Computed values

V4Mn3Ni [Pmmm] by r²SCAN+SOC → magnetic anisotropy constant 0.35 MJ/m³, magnetic anisotropy energy 0.032 meV per magnetic atom
Ba3V2O8 [R-3m], W on V's site, in the growth that favours it most by r²SCAN with HSE06 band edges (remark: further charges may be stable) → formation energy with Fermi level in mid gap -1.01 eV